Simulation summary

Zn5S3Se2 (Imm2), (100) surface, 3.9 Å film by N12 (remark: doubtful: it includes the strain energy of another functional's geometry) -> surface energy 0.25 J/m2
(110) cubic InNiCoHf surface (F-43m, #216), 8.7 Å film by HSEsol (remark: doubtful: it includes the strain energy of another functional's geometry) -> surface energy 2.22 J/m2
Ti2WB2 (P4/mbm), (100) surface, 6.0 Å film by PET-OMat-S (machine-learned potential) -> surface energy 3.24 J/m2
(110) cubic ZnAu2Hf surface (Fm-3m, #225), 4.6 Å film by r2SCAN+SOC -> surface energy 1.24 J/m2
hexagonal yttrium selenide fluoride (YSeF) (P6_3/mmc, #194), (10-10) face, 7.0 Å film by DFT-PBEsol -> surface energy 0.79 J/m2
(101) tetragonal Nb5Te4 surface (I4/m, #87), 13.7 Å film by DFT-r2SCAN -> surface energy 1.00 J/m2
(10-11) rhombohedral Mn7Zr6 surface (R-3m, #166), 12.5 Å film by DFT-PBEsol -> surface energy 2.46 J/m2
(110) tetragonal CuZr4Sc surface (P4/mmm, #123), 8.9 Å film by PET-OMat-S (machine-learned potential) -> surface energy 1.34 J/m2
(100) tetragonal SnBe2SiP4 surface (I-4, #82), 7.8 Å film by DFT-r2SCAN -> surface energy 1.26 J/m2
Lu2O2Se (P-3m1), (11-20) surface, 3.7 Å film by DFT-r2SCAN -> surface energy 1.13 J/m2
(110) tetragonal Zr5C2N3 surface (I4/mmm, #139), 4.6 Å film by r2SCAN+rVV10 -> surface energy 1.94 J/m2
(110) tetragonal AlPt2Mg surface (P4/mmm, #123), 8.2 Å film by PET-OMat-S (machine-learned potential) -> surface energy 1.33 J/m2
(001) orthorhombic Cu2ScSi surface (Cmcm, #63), 12.6 Å film by HISS (remark: doubtful: it includes the strain energy of another functional's geometry) -> surface energy 1.58 J/m2
(110) tetragonal CaSr3S4 surface (P4/mmm, #123), 11.8 Å film by AM05 (remark: doubtful: it includes the strain energy of another functional's geometry) -> surface energy 0.44 J/m2
(100) tetragonal InCo2Nb2 surface (P4/mbm, #127), 7.0 Å film by vdW-DF (remark: doubtful: it includes the strain energy of another functional's geometry) -> surface energy 2.03 J/m2
Mg2HgZn2Se5 (R3m), (11-20) surface, 4.1 Å film by DFT-PBEsol -> surface energy 0.30 J/m2
(11-20) rhombohedral Y2TeS surface (R3m, #160), 9.9 Å film by BLYP (remark: doubtful: it includes the strain energy of another functional's geometry) -> surface energy 0.68 J/m2
(001) tetragonal TaZrSi surface (I4/mmm, #139), 14.6 Å film by PET-OMat-S (machine-learned potential) -> surface energy 1.50 J/m2
(100) orthorhombic BiSn3Au6 surface (Cmc2_1, #36), 9.3 Å film by DFT (LDA) (remark: doubtful: it includes the strain energy of another functional's geometry) -> surface energy 0.70 J/m2
(110) monoclinic Al3Au2Ba surface (C2/m, #12), 12.5 Å film by MS0 (remark: doubtful: it includes the strain energy of another functional's geometry) -> surface energy 0.97 J/m2
(010) orthorhombic Al3GaInP5 surface (Imm2, #44), 7.8 Å film by optB88-vdW (remark: doubtful: it includes the strain energy of another functional's geometry) -> surface energy 0.99 J/m2
(10-10) hexagonal SnAgSc surface (P6_3mc, #186), 15.8 Å film by DFT-PBEsol -> surface energy 1.45 J/m2
SrMgZn (P4/nmm), (100) surface, 9.0 Å film by DFT-r2SCAN -> surface energy 0.68 J/m2
(100) monoclinic In2Ag8Mg surface (C2/m, #12), 13.9 Å film by DFT-r2SCAN -> surface energy 0.85 J/m2
CeCoC2 (Cc), (010) surface, 13.0 Å film by DFT-PBEsol -> surface energy 1.55 J/m2
(010) monoclinic In3YLa2Te6 surface (C2/m, #12), 20.0 Å film by DFT-HSE06 -> surface energy 0.47 J/m2
(110) monoclinic AlZnMg3 surface (C2/m, #12), 4.2 Å film by PET-OMat-S (machine-learned potential) -> surface energy 0.61 J/m2
(10-10) trigonal ZnPd2Y3 surface (P-3m1, #164), 4.3 Å film by AM05 (remark: doubtful: it includes the strain energy of another functional's geometry) -> surface energy 1.39 J/m2
(010) monoclinic Al2Ga3PAs4 surface (Cm, #8), 4.0 Å film by DFT (LDA) (remark: doubtful: it includes the strain energy of another functional's geometry) -> surface energy 0.72 J/m2
(001) orthorhombic Co3TaTi2 surface (Imma, #74), 5.9 Å film by DFT-HSE06 (remark: doubtful: it includes the strain energy of another functional's geometry) -> surface energy 2.63 J/m2
(10-11) rhombohedral Mo3N2 surface (R-3c, #167), 8.3 Å film by DFT-r2SCAN -> surface energy 2.21 J/m2
YInBi2 (P4/mmm), (110) surface, 5.9 Å film by DFT-r2SCAN -> surface energy 0.42 J/m2